| Compound | Space group | Case | Method | Result |
|---|---|---|---|---|
| tetragonal Al3NP2 | P-4m2 | tellurium atom occupying a phosphorus lattice site (site 3 of 3), substitution level 1/16 | HSE06 | theoretical largest gap near EF 0.632 eV; theoretical HOMO-LUMO gap 0.000 eV |
| orthorhombic Au4Zn3In | Pmma | cadmium atom occupying an indium lattice site, substitution level 1/4 | MACE-MPA-0 (machine-learned potential) | energy of substitution -0.25 eV |